Simulation summary

Calculations on C on Ga's site in β-Ga2O3 in C2/m (tetrahedral Ga site, charge +1, C relaxed off the site, no free-carrier scattering, 1e20 defects/cm³, averaged over directions) with PBEsol (partly with r2SCAN force constants) + T-matrix and Boltzmann transport (remark: the same calculation in r2SCAN missed its lab check on dopants that give free carriers) yield a κ_lat at 300 K with the defects modeled as pure mass disorder of 16.3 W/m-K.
Calculations on N_{P} in zinc blende AlP in F-43m (electrically neutral, 1x10^20 defects/cc) with PBEsol (partly with r2SCAN force constants) + T-matrix and Boltzmann transport (remark: the same calculation in r2SCAN missed its lab check) yield a phonon thermal conductivity kph at 300 K for a Casimir length of 20 nm of 9.67 W/m-K, a phonon thermal conductivity kph at 300 K for a Casimir length of 100 nm of 20.4 W/m-K and a phonon thermal conductivity kph at 300 K for a Casimir length of 1000 nm of 39.9 W/m-K.
Calculations on La_{Si} in 3C-SiC in F-43m (net charge -1 per defect, number density 1 x 10^20/cm^3, scattering by free charge carriers excluded) with r2SCAN + T-matrix and Boltzmann transport (remark: this method missed its lab check on dopants that give free carriers; the defect's scattering is probably a little low; may not be converged in the phonon mesh) yield a phonon thermal conductivity kph at 300 K for a Casimir length of 20 nm of 29.8 W/m-K, a phonon thermal conductivity kph at 300 K for a Casimir length of 100 nm of 64.3 W/m-K and a phonon thermal conductivity kph at 300 K for a Casimir length of 1000 nm of 97.0 W/m-K.
Calculations on Se_{O} in ZnInGaO4 in R3m (ordered configuration, O site (1 Ga, 3 Zn neighbors), charge state q = 0, isotropic average) with HSE06 (partly with r2SCAN force constants) + T-matrix and Boltzmann transport (remark: the same calculation in r2SCAN missed its lab check; the real, disordered material conducts heat much less well) yield a lattice heat conductivity for 1 × 10¹⁷ defects per cubic centimetre at 300 K of 25.4 W/m-K, a lattice component of the thermal conductivity at 300 K with 1 × 10¹⁸ defects per cm³ of 25.2 W/m-K, a phonon contribution to the thermal conductivity at 300 K with 1 × 10¹⁹ defects per cm³ of 24.1 W/m-K, a lattice thermal conductivity (LTC) with 1 × 10^20 defects/cm^3 at T = 300 K of 19.5 W/m-K and a κL at 300 K with 1 × 10²¹ defects/cm³ of 11.9 W/m-K.
Calculations on Ga_{B} in c-BP (electrically neutral, 1x10^20 defects/cc) with HSE06 (partly with r2SCAN force constants) + T-matrix and Boltzmann transport (remark: the same calculation in r2SCAN missed its lab check) yield a κ_lat at 300 K with the defects modeled as pure mass disorder of 191 W/m-K and a lattice thermal conductivity at 300 K with defect scattering from force-constant changes only of 334 W/m-K.
With r2SCAN + T-matrix and Boltzmann transport, we obtain for Er on Ga's site in wurtzite GaN in P63mc (neutral, 1e20 defects/cm³, averaged over directions) (remark: this method missed its lab check) a phonon thermal conductivity kph at 300 K for a Casimir length of 20 nm of 16.9 W/m-K, a phonon thermal conductivity kph at 300 K for a Casimir length of 100 nm of 36.5 W/m-K and a phonon thermal conductivity kph at 300 K for a Casimir length of 1000 nm of 61.4 W/m-K.
Calculations on Pt on C's site in C in Fd-3m (charge -1, 3 unpaired electrons, no free-carrier scattering) with HSE06 (partly with r2SCAN force constants) + T-matrix and Boltzmann transport (remark: the same calculation in r2SCAN missed its lab check on dopants that give free carriers; leaves out scattering by the defect's spin or reorientation; rough, as it's largely extrapolated to long waves; from a small supercell, whose images affect the defect strongly) yield a κL at 300 K with 1 × 10²¹ defects/cm³ of 91.4 W/m-K.
Calculations on Zn_{Ga} in 3C-GaP (q = -1, without phonon-carrier scattering) with PBEsol (partly with r2SCAN force constants) + T-matrix and Boltzmann transport (remark: the same calculation in r2SCAN missed its lab check on dopants that give free carriers; the defect's scattering is probably a little low) yield a lattice heat conductivity for 1 × 10¹⁷ defects per cubic centimetre at 300 K of 96.9 W/m-K, a lattice component of the thermal conductivity at 300 K with 1 × 10¹⁸ defects per cm³ of 96.8 W/m-K, a phonon contribution to the thermal conductivity at 300 K with 1 × 10¹⁹ defects per cm³ of 95.7 W/m-K, a lattice thermal conductivity (LTC) with 1 × 10^20 defects/cm^3 at T = 300 K of 86.4 W/m-K and a κL at 300 K with 1 × 10²¹ defects/cm³ of 53.9 W/m-K.
Calculations on P_{Hf} in m-HfO2 (q = -1, P relaxed off-site, no electron–phonon scattering, defect density 1e20 cm⁻³, isotropic average) with HSE06 (partly with r2SCAN force constants) + T-matrix and Boltzmann transport (remark: the same calculation in r2SCAN missed its lab check on dopants that give free carriers; the defect's scattering is probably a little low; the host's anharmonic force constants fit less well than usual) yield a phonon thermal conductivity kph at 300 K for a Casimir length of 20 nm of 4.66 W/m-K, a phonon thermal conductivity kph at 300 K for a Casimir length of 100 nm of 7.01 W/m-K and a phonon thermal conductivity kph at 300 K for a Casimir length of 1000 nm of 9.71 W/m-K.
With r2SCAN + T-matrix and Boltzmann transport, we obtain for La_{In} in cubic In2O3 (In position of site symmetry C2, charge state 0, defect density 1E20/cm³) (remark: this method missed its lab check) a κ_lat at 300 K with the defects modeled as pure mass disorder of 13.3 W/m-K and a lattice thermal conductivity at 300 K with defect scattering from force-constant changes only of 12.1 W/m-K.
With PBEsol (partly with r2SCAN force constants) + T-matrix and Boltzmann transport, we obtain for Ge_{Sb} in cubic AlSb (net charge -1 per defect, number density 1 x 10^20/cm^3, scattering by free charge carriers excluded) (remark: the same calculation in r2SCAN missed its lab check on dopants that give free carriers) a κ_lat at 300 K with the defects modeled as pure mass disorder of 33.3 W/m-K.
With PBEsol (partly with r2SCAN force constants) + T-matrix and Boltzmann transport, we obtain for Ir on Si's site in diamond cubic Si in Fd-3m (neutral, 1 unpaired electron) (remark: the same calculation in r2SCAN missed its lab check; leaves out scattering by the defect's spin or reorientation; rough, as it's largely extrapolated to long waves; rough, as its electronic state depends on the k-points) a κL at 300 K with 1 × 10²¹ defects/cm³ of 11.8 W/m-K.
With r2SCAN + T-matrix and Boltzmann transport, we obtain for C on Ge's site in zinc-blende GeSi in F-43m (ordered model, neutral, 1e20 defects/cm³) (remark: this method missed its lab check; the real, disordered material conducts heat much less well) a κ_lat at 300 K with the defects modeled as pure mass disorder of 84.3 W/m-K and a lattice thermal conductivity at 300 K with defect scattering from force-constant changes only of 90.2 W/m-K.
With r2SCAN + T-matrix and Boltzmann transport, we obtain for Ce on Al's site in wurtzite AlN in P63mc (charge +1, no free-carrier scattering, 1e20 defects/cm³, averaged over directions) (remark: this method missed its lab check on dopants that give free carriers; the defect's scattering is probably a little low) a phonon thermal conductivity kph at 300 K for a Casimir length of 20 nm of 28.2 W/m-K, a phonon thermal conductivity kph at 300 K for a Casimir length of 100 nm of 56.5 W/m-K and a phonon thermal conductivity kph at 300 K for a Casimir length of 1000 nm of 81.5 W/m-K.
With r2SCAN + T-matrix and Boltzmann transport, we obtain for C_{Zr} in monoclinic ZrO2 in P21/c (uncharged, C shifted off its lattice site, akin to an interstitial next to a vacancy, 1E20 defects per cm³, mean over directions) (remark: this method missed its lab check; the host's anharmonic force constants fit less well than usual) a phonon thermal conductivity kph at 300 K for a Casimir length of 20 nm of 4.21 W/m-K, a phonon thermal conductivity kph at 300 K for a Casimir length of 100 nm of 5.79 W/m-K and a phonon thermal conductivity kph at 300 K for a Casimir length of 1000 nm of 7.44 W/m-K.
With r2SCAN + T-matrix and Boltzmann transport, we obtain for Sb_{Mg} in B1 MgO (net charge +1 per defect, number density 1 x 10^20/cm^3, scattering by free charge carriers excluded) (remark: this method missed its lab check on dopants that give free carriers) a κ_lat at 300 K with the defects modeled as pure mass disorder of 43.5 W/m-K.
Calculations on interstitial Cu in zinc-blende GaAs in F-43m (charge +1, no free-carrier scattering, 1e20 defects/cm³) with HSE06 (partly with r2SCAN force constants) + T-matrix and Boltzmann transport (remark: the same calculation in r2SCAN missed its lab check on dopants that give free carriers; the defect's scattering is probably a little low; rough, as it relaxed to another structure than r2SCAN's; that move may be an artifact of one k-point) yield a LTC at 300 K with the defect modelled as massless and altering only the interatomic force constants of 30.1 W/m-K.
Calculations on wurtzite ZnO (orientationally averaged) with r2SCAN + Boltzmann transport (3- and 4-phonon scattering) (remark: not checked against measurements) yield a κph at 300 K for monoisotopic material of 53.2 W/m-K.
With HSE06 (partly with r2SCAN force constants) + T-matrix and Boltzmann transport, we obtain for a vacant N lattice site in c-BN (net charge +1 per defect, number density 1 x 10^20/cm^3, scattering by free charge carriers excluded) (remark: the same calculation in r2SCAN missed its lab check on dopants that give free carriers; the defect's scattering is probably a little low; from a small supercell, whose images affect the defect strongly; a lower structure may have been missed; this charge state may not be the stable one) a phonon thermal conductivity kph at 300 K for a Casimir length of 20 nm of 55.5 W/m-K, a phonon thermal conductivity kph at 300 K for a Casimir length of 100 nm of 130 W/m-K and a phonon thermal conductivity kph at 300 K for a Casimir length of 1000 nm of 248 W/m-K.
With r2SCAN + T-matrix and Boltzmann transport, we obtain for Al on Ge's site in diamond-cubic Ge in Fd-3m (charge -1, no free-carrier scattering, 1e20 defects/cm³) (remark: this method missed its lab check on dopants that give free carriers) a phonon thermal conductivity kph at 300 K for a Casimir length of 20 nm of 7.90 W/m-K, a phonon thermal conductivity kph at 300 K for a Casimir length of 100 nm of 16.9 W/m-K and a phonon thermal conductivity kph at 300 K for a Casimir length of 1000 nm of 30.5 W/m-K.
Calculations on Sn_{Si} in beta-Si3N4 (neutral defects, 1 × 10²⁰ cm⁻³, directionally averaged) with HSE06 (partly with r2SCAN force constants) + T-matrix and Boltzmann transport (remark: the same calculation in r2SCAN missed its lab check; may not be converged in the phonon mesh; this method makes the pure crystal's conductivity far too high) yield a κ_lat at 300 K with the defects modeled as pure mass disorder of 85.8 W/m-K and a lattice thermal conductivity at 300 K with defect scattering from force-constant changes only of 123 W/m-K.
With PBEsol (partly with r2SCAN force constants) + T-matrix and Boltzmann transport, we obtain for Sn on Al's site in zinc-blende AlAs in F-43m (charge +1, no free-carrier scattering, 1e20 defects/cm³) (remark: the same calculation in r2SCAN missed its lab check on dopants that give free carriers; the defect's scattering is probably a little low) a phonon thermal conductivity kph at 300 K for a Casimir length of 20 nm of 6.51 W/m-K, a phonon thermal conductivity kph at 300 K for a Casimir length of 100 nm of 13.3 W/m-K and a phonon thermal conductivity kph at 300 K for a Casimir length of 1000 nm of 22.7 W/m-K.
Calculations on B_{Be} in wurtzite BeO in P63mc (defects of charge +1, no scattering by free electrons or holes, mean over crystal directions) with r2SCAN + T-matrix and Boltzmann transport (remark: this method missed its lab check on dopants that give free carriers; the defect's scattering is probably a little low) yield a lattice heat conductivity for 1 × 10¹⁷ defects per cubic centimetre at 300 K of 353 W/m-K, a lattice component of the thermal conductivity at 300 K with 1 × 10¹⁸ defects per cm³ of 352 W/m-K, a phonon contribution to the thermal conductivity at 300 K with 1 × 10¹⁹ defects per cm³ of 336 W/m-K, a lattice thermal conductivity (LTC) with 1 × 10^20 defects/cm^3 at T = 300 K of 254 W/m-K and a κL at 300 K with 1 × 10²¹ defects/cm³ of 139 W/m-K.
With PBEsol (partly with r2SCAN force constants) + T-matrix and Boltzmann transport, we obtain for P_{Al} in corundum (Al2O3) (charge state 0, orientational average) (remark: the same calculation in r2SCAN missed its lab check) a lattice heat conductivity for 1 × 10¹⁷ defects per cubic centimetre at 300 K of 36.4 W/m-K, a lattice component of the thermal conductivity at 300 K with 1 × 10¹⁸ defects per cm³ of 36.3 W/m-K, a phonon contribution to the thermal conductivity at 300 K with 1 × 10¹⁹ defects per cm³ of 35.3 W/m-K, a lattice thermal conductivity (LTC) with 1 × 10^20 defects/cm^3 at T = 300 K of 28.9 W/m-K and a κL at 300 K with 1 × 10²¹ defects/cm³ of 15.9 W/m-K.